DFT results

* CuAu6 (P4/mmm): r²SCAN mean atomic volume 18.1 Å³ per atom